According to r2SCAN+rVV10, rutile TiO2 with 1 Ba for Ti and 2 F for O in 16 formula units (lowest arrangement found, stress-free, space group P1, the ideal rutile cell's axes a ≤ b) (remark: this method missed its lab check; the rutile cell is partly reconstructed; the rutile cell can't hold a distortion that may lower it; undoped rutile TiO2 comes out much too soft) has a soft-mode wavenumber along a of 155 cm-1, a soft-mode frequency along the b axis of 212 cm-1, a soft-mode frequency along the c axis of 69 cm-1, a soft-mode share of the a-axis lattice permittivity of 0.24, a fraction of the b-axis ionic permittivity due to the soft mode of 0.14 and a soft-mode fraction of the ionic dielectric constant along c of 0.10.
At the PBE0-D3(BJ)/SMD//B3LYP-D4 level, Ge–O bond cleavage in GeCl2(OH)-OGeH3 (a cluster model of GeO2) by HF in aqueous solution (3 additional explicit H₂O, etchant at 1 mol L⁻¹, associative reaction path) (remark: this method missed its lab check; the change with temperature is unreliable; the vibrations don't confirm a saddle) shows a log10 of the per-bond transition state theory rate in s⁻¹ at 80 °C in 1 M etchant of 5.2.
According to DFT (r2SCAN), an In atom (bonded to 6 O; 2.88 Å from the defect) at interstitial H (charge +1; as a hydroxyl; nearest metals In at 2.7 Å, In at 2.7 Å, In at 2.8 Å, In at 2.8 Å and In at 2.9 Å) in amorphous indium gallium zinc oxide with an atomic ratio of In:Ga:Zn = 10:1:1 (remark: such values missed their lab check, which had only other elements; a learned potential made the glass) has a ¹¹⁵In quadrupole coupling C_Q (eQV_zz/h) of -283 MHz and an asymmetry parameter of the nuclear quadrupole interaction of 0.56.
According to r2SCAN+rVV10//rev-vdW-DF2, solid Ga2(C4H7O3)2(Me)4 (C4H7O3 has SMILES COC(=O)C(C)[O-]) (crystal of discrete molecules packed in P21/c, 2 f.u. in the primitive cell) (remark: the same calculation in rev-vdW-DF2 missed its lab check on differences between like compounds; melting and decomposition are ignored) has a log₁₀(P_sat/Pa) at 25 °C of -5.4, a log₁₀(P_sat/Pa) at 75 °C of -1.9, a log₁₀(P_sat/Pa) at 125 °C of 0.7, a log₁₀(P_sat/Pa) at 175 °C of 2.8 and a solid–vapour equilibrium temperature at 1 Torr of 431 K.
At the r2SCAN+rVV10 level, the reaction [C6H5N]H* + Hf(NMe2)4 → [C6H5N]Hf(NMe2)3* + HNMe2 (Hf(NMe2)4 = tetrakis(dimethylamido)hafnium) at a full inhibitor layer of aniline (bound by aniline + OH* → C6H6N* + H2O; 4.5 per nm²), less one molecule per cell, on a-Al2O3 (7.2 OH/nm²) (slab cell with a surface area of 1.11 nm²) (remark: one patch of a glass that a learned potential made; the slab has a lower form) shows a Bader partial charge on the reacting H atom in the transition-state structure of 0.45 e and a Bader partial charge on the reacting Hf atom in the transition-state structure of 2.43 e.
According to hybrid DFT (HSE06), Li on Ga's site in ZnInGaO4 in R3m (remark: the host's gap may be too narrow) has a charge-state transition level (2-/-) referenced to the VBM of 1.61 eV and a charge-state transition level (2-/-) under the CBM of 1.45 eV.
According to r2SCAN+rVV10//rev-vdW-DF2, AlH2Cp adsorbed on Al/Ir-terminated IrAl(110) (remark: the same calculation in rev-vdW-DF2 missed its lab check; a bond is so stretched that an adsorbate may be little more than its pieces) has a formation energy (against AlH2Cp(g)) of -4.72 eV and a reaction energy of formation from solid aluminum, gaseous CH4 and gaseous H2 of 2.69 eV.
At the rev-vdW-DF2 level, Ti(CH3)2* → Ti(CH3)* + CH3* on Si-terminated C54-TiSi2(111) (remark: this method puts whole depositions too far uphill) shows a ΔE of reaction with adsorbates at infinite separation of -0.38 eV.
According to harmonic transition-state theory on r2SCAN+rVV10//rev-vdW-DF2, the reaction SiHCH3* → CH3* + SiH* on Si-terminated tetragonal MoSi2(112) (remark: the same calculation in rev-vdW-DF2 missed its lab check on barriers; the surface itself rearranges) has a base-10 logarithm of the per-site reverse rate constant in s⁻¹ at 300 °C and unit coverages of 0.5.
At the DFT (PBEsol) level, Ru at the Mo(110)/TiN(001) coincidence interface (0.84 nm² of interface per solute atom, surface cell ratio 12:10, relative rotation 26.2°, residual TiN strain -1.9% / -4.1%) (remark: not checked against measurements; an idealized interface, with no sites tried inside the TiN) shows a lowest segregation energy, referenced to a substitutional site in bulk Mo (negative values favour segregation) of -0.77 eV.
According to ωB97M(2)//PBE0-D3(BJ), the gas-phase reaction Ta(OMe)5 + SiH4 → TaH(OMe)4 + SiH3(OMe) (remark: not checked against measurements) has a reaction enthalpy ΔHr at T = 298 K of 46.9 kJ mol⁻¹.
At the ωB97M-V//ωB97X-D3(BJ) level, the reaction CH2FCF3⁺(g) → CF3(g) + CH2F⁺(g) (parent molecule: 1,1,1,2-tetrafluoroethane) (remark: not checked against measurements) shows a dissociation energy at 0 K of 1.23 eV.
At the r2SCAN+rVV10 level, the etch step (*Si)GeHCl2 + H2O(g) → *SiH + GeHCl2(OH)(g) (H2O breaking the last Ge-Si back bond) on Si(111), with one H on each top Si atom (1.15 nm² cell) shows a Δμz per cell (TS − initial surface, z pointing out of the surface) of 0.39 e Å, a Hirshfeld (stockholder) charge of the reacting silicon atom in the activated complex of -0.08 e, a Hirshfeld (stockholder) charge of the reacting germanium atom in the activated complex of 0.42 e, a Hirshfeld (stockholder) charge of the reacting oxygen atom in the activated complex of -0.16 e, a Hirshfeld (stockholder) charge of the reacting hydrogen atom in the activated complex of 0.07 e and a Δμ⊥ per cell (outward positive, post-step minus pre-step surface, any gas product gone) of 0.31 e Å.
At the a collision-limit estimate on ωB97M(2)//PBE0-D3(BJ) level, the gas-phase reaction AsCl2(OtBu) → AsCl2 + OtBu (remark: not checked against measurements) shows an upper bound on log10(k∞/s⁻¹) at 200 °C of -14.9, an upper bound on log10(k∞/s⁻¹) at 300 °C of -8.9 and an upper bound on log10(k∞/s⁻¹) at 400 °C of -4.7.
According to ωB97M-V//ωB97X-D3(BJ), the gas-phase dissociation P(OMe)⁺ → P⁺ + OCH3 (remark: not checked against measurements) has a dissociation energy at 0 K of 5.77 eV.
According to HSE06 on r2SCAN+rVV10 geometries, a WSSe monolayer stacked on a MoSe2 monolayer in the AbA BaB configuration with its Se-W-S planes running upward (stacking written from the bottom layer up, anion sites capitalized, lattice mismatch fully accommodated by strain) (remark: not checked against measurements) has a valence band edge Ev at the zone centre relative to the vacuum above the top surface of -6.064 eV, a layer 1 character of the valence-band maximum (bottom layer = 1) of 15 %, a layer 2 character of the valence-band maximum (bottom layer = 1) of 85 %, a conduction band minimum at 0.55 of the way along Γ–K relative to the top vacuum level of -4.373 eV, a proportion of the conduction-band-edge state localised in layer 1 from the bottom of 83 % and a proportion of the conduction-band-edge state localised in layer 2 from the bottom of 17 %.